Task: estimate the r2SCAN result for an O atom (bonded to 1 In, 1 Ga and 1 Zn; 3.63 Å from the defect) at an O vacancy holding one H (charge -1; as H on metal; the missing O was bonded to 1 In, 1 Ga and 2 Zn; nearest metals Zn at 1.9 Å, Ga at 1.9 Å, In at 2.3 Å, Zn at 2.4 Å and Ga at 3.5 Å) in underdense amorphous InGaZnO4 of density 5.53 g/cm³ (remark: such values missed their lab check; a learned potential made the glass; it may ionize in a larger cell; metals trap two of the electrons, and in HSE06 such forms are almost never as stable as charge +1).
Answer: ¹⁷O quadrupole coupling C_Q (eQV_zz/h) 4.18 MHz and electric field gradient asymmetry parameter 0.19